optB88-vdW run on SnS2 [Pnnm, No. 58] finished: lowest zone-centre optic mode frequency (negative when imaginary) = -96.38 cm^-1
PBEsol+D3(BJ)+SOC run on SrLa2S2H4 [I4/mmm], on the lattice of SrAc2S2H4 finished: lowest zone-centre optic mode frequency (negative when imaginary) = 73.91 cm^-1
DFT (PBEsol) run on LiAgSO4 [I-4, No. 82] finished: lowest zone-centre optic mode frequency (negative when imaginary) = 84.60 cm^-1, average high-frequency dielectric constant = 2.682, n_avg (long-wavelength limit, mean over directions) = 1.638, optical anisotropy Δn (n_e − n_o) = 0.018
PET-OMAD-S (machine-learned potential) run on TiNH [F-43m, No. 216] finished: lowest zone-centre optic mode frequency (negative when imaginary) = 382.0 cm^-1
PET-MAD-S 1.6 (machine-learned potential) run on Nb2HfC3 [Immm, No. 71] finished: lowest zone-centre optic mode frequency (negative when imaginary) = 142.7 cm^-1
hybrid DFT (HSE06) run on Mg2Pd3In [R-3m, No. 166] finished: lowest zone-centre optic mode frequency (negative when imaginary) = -37.17 cm^-1
DFT (PBEsol) run on MgLaPt2P2 [P-3m1, No. 164] finished: lowest zone-centre optic mode frequency (negative when imaginary) = 61.31 cm^-1
DFT (r2SCAN) run on Ga3Al2AsSb4 [Imm2] finished: lowest zone-centre optic mode frequency (negative when imaginary) = 48.78 cm^-1